First-principles data

La₂ZnGe (space group P2₁/m, No. 11) / r²SCAN / elastic constant (C11) 91.4 GPa / elastic constant (C12) 30.4 GPa / elastic constant (C13) 42.2 GPa / elastic constant (C22) 103 GPa / elastic constant (C23) 31.3 GPa / elastic constant (C33) 89.4 GPa
Nb₅Pd₄As₄ (space group I4/m, No. 87) / r²SCAN / elastic constant (C11) 243 GPa / elastic constant (C12) 130 GPa / elastic constant (C13) 155 GPa / elastic constant (C33) 271 GPa / elastic constant (C44) 76.4 GPa / elastic constant (C66) 51.7 GPa
SrIr₅Zn₇ (space group Imm2, No. 44) / r²SCAN / elastic constant (C11) 275 GPa / elastic constant (C12) 123 GPa / elastic constant (C13) 93.8 GPa / elastic constant (C22) 265 GPa / elastic constant (C23) 59.5 GPa / elastic constant (C33) 247 GPa
C₂H₃AgN₄ (space group C2/c, No. 15) / r²SCAN+rVV10 / elastic constant (C46) 9.4 GPa
wurtzite BeSe / r²SCAN / elastic constant (C11) 160 GPa / elastic constant (C12) 45.8 GPa / elastic constant (C13) 29.3 GPa / elastic constant (C33) 185 GPa / elastic constant (C44) 47.1 GPa
Y2Pd2Ga3 (space group C2/m) / r²SCAN / elastic constant (C46) -4.7 GPa
Y4ScZn5 (space group P4/mmm) / r²SCAN / elastic constant (C11) 102 GPa / elastic constant (C12) 50.7 GPa / elastic constant (C13) 50.8 GPa / elastic constant (C33) 108 GPa / elastic constant (C44) 52.4 GPa / elastic constant (C66) 53.5 GPa
BaNi₂Si (space group Pmmn, No. 59) / r²SCAN / elastic constant (C44) 11.0 GPa / elastic constant (C55) 8.3 GPa / elastic constant (C66) 50.4 GPa
BaIn₂Si₂ (space group Cmcm, No. 63) / r²SCAN / elastic constant (C11) 87.8 GPa / elastic constant (C12) 29.8 GPa / elastic constant (C13) 34.3 GPa / elastic constant (C22) 93.4 GPa / elastic constant (C23) 30.7 GPa / elastic constant (C33) 79.4 GPa
MgGaAlTe₃Se (space group P1, No. 1) / r²SCAN+rVV10 / elastic constant (C44) 27.7 GPa / elastic constant (C55) 27.7 GPa / elastic constant (C66) 22.8 GPa / elastic constant (C14) 1.1 GPa / elastic constant (C15) -3.7 GPa / elastic constant (C16) 3.1 GPa
LaMg₄Ir (space group Pmma, No. 51) / r²SCAN / elastic constant (C44) 32.1 GPa / elastic constant (C55) 32.5 GPa / elastic constant (C66) 46.8 GPa
ZrCuZn₃ (space group P2₁/m, No. 11) / r²SCAN / elastic constant (C46) 2.2 GPa
CaMnO₂ (space group R-3m, No. 166) / r²SCAN+U / elastic constant (C11) 231 GPa / elastic constant (C12) 99.8 GPa / elastic constant (C13) 81.7 GPa / elastic constant (C33) 238 GPa / elastic constant (C44) 65.4 GPa / elastic constant (C14) -15.8 GPa
Y4Ru2CuZn (space group R-3m) / r²SCAN / elastic constant (C11) 144 GPa / elastic constant (C12) 71.5 GPa / elastic constant (C13) 69.3 GPa / elastic constant (C33) 146 GPa / elastic constant (C44) 35.8 GPa / elastic constant (C14) -1.8 GPa
La₂ZnAl₂ (space group C2/m, No. 12) / r²SCAN / elastic constant (C44) 49.8 GPa / elastic constant (C55) 15.8 GPa / elastic constant (C66) 34.9 GPa / elastic constant (C15) -6.0 GPa / elastic constant (C25) 1.7 GPa / elastic constant (C35) -0.4 GPa
C₇H₁₂N₂O₂ (space group P-1, No. 2) / r²SCAN+rVV10 / elastic constant (C44) 9.3 GPa / elastic constant (C55) 15.4 GPa / elastic constant (C66) 7.2 GPa / elastic constant (C14) 6.2 GPa / elastic constant (C15) -9.0 GPa / elastic constant (C16) -3.1 GPa